| formula | space group | functional | remark | energy of mixing from Ga4AlN2P3 and Ga4AlN2As3 in the R3m structure [meV/atom] |
|---|---|---|---|---|
| monoclinic Al$_2$Ga$_8$N$_4$As$_3$P$_3$ | Pm | vdW-DF-C09 | doubtful: it includes the strain energy of another functional's geometry | 3.552 |